Within r2SCAN, BaSb<sub>2</sub>O<sub>4</sub> (P2<sub>1</sub>/m) is found to have a largest principal effective mass of holes of 34.69 m0, an energy separation to the next band at the valence band maximum of 0.41 eV, a minimum energy separation to the next conduction band for states near the CBM of 0.31 eV, a minimum splitting between the top two valence bands near the VBM of 0.08 eV, an average effective mass of the heavier carrier of 1.66 m0 and a ratio of the larger to the smaller of the average electron and hole effective masses of 1.10.

Within r2SCAN, Ga<sub>2</sub>InBO<sub>6</sub> (Pnma) (remark: or more) is found to have a largest principal effective mass of holes of 50 m0.

Tl<sub>5</sub>S<sub>2</sub>I (I4/mcm) was studied in r²SCAN+rVV10, where its largest principal effective mass of holes equals 0.47 m0, its energy separation to the next band at the valence band maximum equals 0.93 eV, its minimum energy separation to the next conduction band for states near the CBM equals 0.08 eV, its minimum splitting between the top two valence bands near the VBM equals 0.03 eV and its average effective mass of the heavier carrier equals 0.43 m0.

Within r²SCAN+rVV10, SnPtS (R3) is found to have a largest principal effective mass of holes of 0.47 m0, an energy separation to the next band at the valence band maximum of 0.67 eV, a minimum energy separation to the next conduction band for states near the CBM of 0.01 eV, a minimum splitting between the top two valence bands near the VBM of 0.31 eV and a maximum electron or hole effective mass over all directions of 0.98 m0.

Within r2SCAN, Cd2B2O5 (P-1) is found to have a largest principal effective mass of holes of 40.63 m0, an energy separation to the next band at the valence band maximum of 0.22 eV, a minimum energy separation to the next conduction band for states near the CBM of 1.77 eV, a minimum splitting between the top two valence bands near the VBM of 0.02 eV, an energy separation between the CBM and the opposite-spin conduction band edge of 0.00 eV and an absolute VBM offset between spin channels of 0.00 eV.

Within r²SCAN+rVV10, Sc<sub>5</sub>RbTe<sub>8</sub> (C2/m) is found to have a largest principal effective mass of holes of 1.14 m0, an energy separation to the next band at the valence band maximum of 0.10 eV, a minimum energy separation to the next conduction band for states near the CBM of 0.22 eV, a minimum splitting between the top two valence bands near the VBM of 0.01 eV and a conduction-band complexity factor of 3.7.

LaHg2I3 (Cmcm) was studied in r²SCAN+rVV10, where its largest principal effective mass of holes equals 3.82 m0, its energy separation to the next band at the valence band maximum equals 2.10 eV, its minimum energy separation to the next conduction band for states near the CBM equals 0.04 eV, its minimum splitting between the top two valence bands near the VBM equals 2.01 eV, its energy separation between the CBM and the opposite-spin conduction band edge equals 0.00 eV and its absolute VBM offset between spin channels equals 0.00 eV.

Pb<sub>3</sub>O<sub>4</sub> (Pbam) was studied in r2SCAN, where its largest principal effective mass of holes equals 0.91 m0 and its energy separation to the next band at the valence band maximum equals 0.77 eV.

Within r2SCAN, MnAgAs (P4/nmm) is found to have a largest principal effective mass of holes of 1.27 m0, an energy separation to the next band at the valence band maximum of 0.00 eV, a minimum energy separation to the next conduction band for states near the CBM of 1.16 eV and a minimum splitting between the top two valence bands near the VBM of 0.00 eV.

Within r²SCAN+rVV10, Ge3Ir2Se3 (R-3) is found to have a largest principal effective mass of holes of 0.09 m0, an energy separation to the next band at the valence band maximum of 0.99 eV, a minimum energy separation to the next conduction band for states near the CBM of 0.00 eV, a minimum splitting between the top two valence bands near the VBM of 0.92 eV, an energy separation between the CBM and the opposite-spin conduction band edge of 0.00 eV and an absolute VBM offset between spin channels of 0.00 eV.

ZrIn<sub>2</sub>Si<sub>3</sub>O<sub>9</sub> (P6<sub>3</sub>/m) was studied in r2SCAN, where its largest principal effective mass of holes equals 1.37 m0, its energy separation to the next band at the valence band maximum equals 0.42 eV, its minimum energy separation to the next conduction band for states near the CBM equals 0.34 eV, its minimum splitting between the top two valence bands near the VBM equals 0.17 eV, its energy separation between the CBM and the opposite-spin conduction band edge equals 0.00 eV and its absolute VBM offset between spin channels equals 0.00 eV.

LiScNiSn (F-43m) was studied in r²SCAN+rVV10, where its largest principal effective mass of holes equals 0.41 m0, its energy separation to the next band at the valence band maximum equals 0.83 eV, its minimum energy separation to the next conduction band for states near the CBM equals 1.43 eV, its minimum splitting between the top two valence bands near the VBM equals 0.25 eV and its conduction-band complexity factor equals 12.2.

InMgAgBr<sub>6</sub> (R3) was studied in r2SCAN, where its largest principal effective mass of holes equals 7.98 m0, its energy separation to the next band at the valence band maximum equals 0.18 eV, its minimum energy separation to the next conduction band for states near the CBM equals 2.11 eV, its minimum splitting between the top two valence bands near the VBM equals 0.00 eV and its r2SCAN hole effective mass averaged in the layer plane equals 6.32 m0.

LiAs (P2<sub>1</sub>/c) was studied in r2SCAN, where its largest principal effective mass of holes equals 1.77 m0, its energy separation to the next band at the valence band maximum equals 0.34 eV, its minimum energy separation to the next conduction band for states near the CBM equals 0.42 eV, its minimum splitting between the top two valence bands near the VBM equals 0.00 eV, its energy separation between the CBM and the opposite-spin conduction band edge equals 0.00 eV and its absolute VBM offset between spin channels equals 0.00 eV.

Within r2SCAN, SrGe<sub>2</sub>B<sub>2</sub>O<sub>8</sub> (Pnma) is found to have a largest principal effective mass of holes of 48.66 m0, an energy separation to the next band at the valence band maximum of 0.06 eV, a minimum energy separation to the next conduction band for states near the CBM of 1.19 eV, a minimum splitting between the top two valence bands near the VBM of 0.00 eV, an energy separation between the CBM and the opposite-spin conduction band edge of 0.00 eV and an absolute VBM offset between spin channels of 0.00 eV.

Within r²SCAN+rVV10, Cd<sub>4</sub>Mn<sub>2</sub>Ba<sub>3</sub>Sb<sub>6</sub> (I4/mmm) is found to have a largest principal effective mass of holes of 1.82 m0, an energy separation to the next band at the valence band maximum of 0.30 eV, a minimum energy separation to the next conduction band for states near the CBM of 0.08 eV, a minimum splitting between the top two valence bands near the VBM of 0.14 eV, an energy separation between the CBM and the opposite-spin conduction band edge of 0.00 eV and an absolute VBM offset between spin channels of 0.00 eV.